DFT results

According to r²SCAN+rVV10, CsIO3 in R3m has a highest vibration at Γ, without the longitudinal shift of 761 cm⁻¹, a scattering efficiency of the strongest Raman line between 120 and 400 cm⁻¹ of 59.7 10⁻⁹ per cm and steradian, a scattering efficiency of all the Raman lines between 120 and 400 cm⁻¹, longitudinal ones aside of 125.7 10⁻⁹ per cm and steradian and a share of the strongest Raman line between 120 and 400 cm⁻¹ in the spectrum's area of 3 %. At the r²SCAN+rVV10 level, Na2KBP2 in Pnnm shows a formation energy of -0.47 eV per atom. According to r²SCAN, InCa3H in Pm-3m has a density of 3.17 g/cm³, an energy above competing phases of 64 meV/atom, a cohesive energy of 2.64 eV/atom and a states at Fermi level of 0.48 per eV per atom. At the r²SCAN level, Al3Sc5 in P63/mcm shows a Fermi velocity of 1.61 10⁵ m/s.